First-principles data

* SnFe₈ in I4/mmm, #139: r²SCAN ⟨q_Bader⟩(Fe) 0.01 e, ⟨q_Bader⟩(Sn) -0.11 e
* RbNa2Cu3As2 in R-3m: r²SCAN ⟨q_Bader⟩(Rb) 0.72 e, ⟨q_Bader⟩(Na) 0.83 e, ⟨q_Bader⟩(Cu) -0.06 e, ⟨q_Bader⟩(As) -1.09 e